crystal, symmetry, theory, net spin moment [μB per atom]
ZnBePN3, Cc, DFT (r2SCAN), 0.00
Mg3As2, P-4m2, BEEF-vdW, 0.00